DFT results

r2SCAN run on Gd3GaO6 (R-3) finished: enthalpy of formation = -3.29 eV atom⁻¹
r2SCAN run on Ge (P43212) finished: enthalpy of formation = 0.18 eV atom⁻¹
r²SCAN+rVV10 run on MgSn2As2 (Cmc21) finished: enthalpy of formation = -0.24 eV atom⁻¹
r²SCAN+rVV10 run on Mg2HfN2 (P-3m1) finished: enthalpy of formation = -1.28 eV atom⁻¹
r2SCAN run on PrNiP (P63/mmc) finished: enthalpy of formation = -1.24 eV atom⁻¹
r²SCAN+rVV10 run on SnGeSe2 (Pm) finished: enthalpy of formation = -0.30 eV atom⁻¹
r²SCAN+U run on Mg2W3O8 (P63mc) finished: enthalpy of formation = -2.32 eV atom⁻¹
r²SCAN+U run on HfV2O6 (Pbcn) finished: enthalpy of formation = -2.93 eV atom⁻¹
HSEsol run on strontium bismuth niobate (Cmc21) finished: enthalpy of formation = -2.40 eV atom⁻¹
r2SCAN run on tetraarsenic triselenide (Pnma) finished: enthalpy of formation = -0.10 eV atom⁻¹
r2SCAN run on Ca2PdGa7 (P-4m2) finished: enthalpy of formation = -0.52 eV atom⁻¹
r²SCANh run on beta-tantalum oxynitride finished: enthalpy of formation = -2.20 eV atom⁻¹
r²SCAN+U+rVV10 run on ZrSnO3 (R-3) finished: enthalpy of formation = -2.73 eV atom⁻¹
r²SCANh run on Zn2Zr3O8 (P63mc) finished: enthalpy of formation = -2.96 eV atom⁻¹
r²SCAN+rVV10 run on TeF6 (Pnma) finished: enthalpy of formation = -2.22 eV atom⁻¹
HSEsol run on SrBi2O6 (P-31m) finished: enthalpy of formation = -1.38 eV atom⁻¹